formula; space group; method; DOS within ~0.4 eV of EF [states/eV per atom]; electron spin polarization in an energy window around EF [%]; highest spin moment of any atom [Bohr magnetons]
CoNi3Cu2; P-3m1, #164; r2SCAN+rVV10; 0.869; -64.62; 2.054